First-principles data

Crystal  Symmetry  Theory  Computed minimum vertical band gap [eV]
ordered Cd₀.₅Zn₀.₅S  Pmc2₁  r2SCAN  2.006